At the SevenNet-0 (machine-learned potential) level, FeNi2Pt (P2/m) shows a volume per atom of 12.4 Å^3/atom.